1. MgZn6S6Se (R3m): EV93 direction-averaged hole mass mh (harmonic mean) 0.511 mₑ
2. In5GaSe6 (Cm): optPBE-vdW direction-averaged hole mass mh (harmonic mean) 0.169 mₑ
3. cesium silver bromide (CsAgBr₂) (P4/nmm, no. 129): PBEsol+D3(BJ) direction-averaged hole mass mh (harmonic mean) 0.943 mₑ
4. brookite TiO2 (Pbca), +1.5% uniaxial strain along [100]: DFT (LDA) direction-averaged hole mass mh (harmonic mean) 1.499 mₑ [experimental value: unstrained TiO2 (anatase, I41/amd): hole mass = 0.8 m_e]